Simulation summary

Sb$_{2}$Ga$_{2}$PAs$_{3}$ in #6 by PET-OMat-S (machine-learned potential) → Voigt–Reuss–Hill shear modulus 12.74 GPa, E$_{VRH}$ 30.13 GPa, Poisson's ratio (Voigt–Reuss–Hill average) 0.183, polycrystalline longitudinal sound velocity 2.641 km/s, shear sound speed (polycrystalline) 1.646 km/s, Debye temperature from elastic wave velocities 177.4 K
VMo2N3 in P63/mmc by SevenNet-0 (machine-learned potential) → Voigt–Reuss–Hill shear modulus 142.2 GPa, E$_{VRH}$ 376.3 GPa, energy relative to the P$\bar{6}$m2 ordering -15.00 meV atom⁻¹
Mg$_{2}$CdZnTe$_{4}$ in #6 by PET-OMat-S (machine-learned potential) → Voigt–Reuss–Hill shear modulus 13.84 GPa, E$_{VRH}$ 36.76 GPa
SnZrO$_{3}$ in #221 by MACE-MPA-0 (machine-learned potential) → Voigt–Reuss–Hill shear modulus 58.06 GPa, E$_{VRH}$ 155.3 GPa, c$_{11}$ 285.1 GPa, c$_{12}$ 95.64 GPa, c$_{44}$ 41.37 GPa, Poisson's ratio (Voigt–Reuss–Hill average) 0.337
lithium niobate in #127 by LDA → Voigt–Reuss–Hill shear modulus 104.4 GPa, E$_{VRH}$ 258.9 GPa, energy per atom referenced to the R3c structure 100.4 meV atom⁻¹, Poisson's ratio (Voigt–Reuss–Hill average) 0.240, polycrystalline longitudinal sound velocity 8.273 km/s [experiment: LiNbO3 (R3c): Young's modulus 170 GPa, Poisson's ratio 0.25, longitudinal speed of sound 6.6 km/s (single crystal); LiNbO3 (trigonal, R3c): shear modulus 66.2 GPa (single crystal, 293 K, Hill average of single-crystal constants, adiabatic, resonance)]
ordered CGe$_{2.5}$Si$_{2.5}$ in #156 by MACE-MPA-0 (machine-learned potential) → Voigt–Reuss–Hill shear modulus 33.00 GPa, E$_{VRH}$ 87.77 GPa, c$_{11}$ 119.5 GPa, c$_{12}$ 61.06 GPa, c$_{13}$ 62.22 GPa, c$_{33}$ 175.4 GPa
Ce$_{3}$ZrO$_{8}$ in #123 by PBEsol → Voigt–Reuss–Hill shear modulus 83.87 GPa, E$_{VRH}$ 221.6 GPa, c$_{11}$ 317.1 GPa, c$_{12}$ 187.3 GPa, c$_{13}$ 113.1 GPa
Ga$_{6}$P$_{3}$AsSb$_{2}$ in #6 by SevenNet-0 (machine-learned potential) → Voigt–Reuss–Hill shear modulus 22.34 GPa, E$_{VRH}$ 59.20 GPa, Poisson's ratio (Voigt–Reuss–Hill average) 0.325, estimated Vickers hardness (empirical correlation) 3.373 GPa, polycrystalline longitudinal sound velocity 4.223 km/s, shear sound speed (polycrystalline) 2.151 km/s
ordered Sc$_{0.5}$Al$_{0.5}$N in #166, using the InAlN$_{2}$ cell parameters by PET-OMAD-S (machine-learned potential) → Voigt–Reuss–Hill shear modulus 115.0 GPa, E$_{VRH}$ 280.3 GPa, c$_{11}$ 382.8 GPa, c$_{12}$ 90.72 GPa, c$_{13}$ 32.81 GPa, c$_{33}$ 415.9 GPa
VTi$_{3}$Si$_{4}$ in #47 by PET-OMat-S (machine-learned potential) → Voigt–Reuss–Hill shear modulus 45.28 GPa, E$_{VRH}$ 122.6 GPa
Ge2Si in Pmn21 by SevenNet-l3i5 (machine-learned potential) → Voigt–Reuss–Hill shear modulus 35.42 GPa, E$_{VRH}$ 91.59 GPa, Poisson's ratio (Voigt–Reuss–Hill average) 0.293, estimated Vickers hardness (empirical correlation) 5.348 GPa, polycrystalline longitudinal sound velocity 5.324 km/s, shear sound speed (polycrystalline) 2.881 km/s
KNaAl$_{2}$Te$_{4}$ in #97 by rev-vdW-DF2 → Voigt–Reuss–Hill shear modulus 13.96 GPa, E$_{VRH}$ 34.95 GPa, c$_{11}$ 33.83 GPa, c$_{12}$ 18.62 GPa, c$_{13}$ 10.34 GPa